Simulation summary

layered perovskite MoSr2O4, P = 2 GPa
functional: PBEsol
near-Fermi-level density of states (DOS, window half-width ≈ 0.2 eV): 0.345 states/eV per atom

NaLiAs2Se4 (space group Cm), +1% uniaxial strain along [010]
functional: LDA
computed direct gap E_g,dir: 0.580 eV

Mn4InAlC2 (space group P-6m2)
functional: PBEsol
total magnetic moment per atom: 0.88 μB per atom

galena (PbS) (space group Fm-3m), at 3 GPa
functional: GW (G0W0 from PBE)
computed direct gap E_g,dir: 0.477 eV
experimental value: PbS (rocksalt, Fm-3m) at ambient pressure: smallest direct gap 0.41 eV (300 K, direct)

GaHg2Fe (space group P42/mnm, #136)
functional: PBE
computed gap between occupied and unoccupied bands at the sampled k-points (may overestimate the band gap, reported as 0 below 0.1 eV): 0.00 eV

AuCoAs (space group P-62m), at 2.5 GPa
functional: PBEsol
remark: doubtful
shortest Co–X distance (X in the first shell): 2.538 Å

Nb2Ta2HfN5 (space group I4mm, #107), +1.5% equibiaxial strain in (001)
functional: SevenNet-0 (machine-learned potential)
cell volume per atom: 11.3 Å3/atom

Tl3AsS3 (space group R3m, #160), under +2.25% shear between [0001] and [11-20]
functional: GW (G0W0 from PBE)
computed E_g: 1.28 eV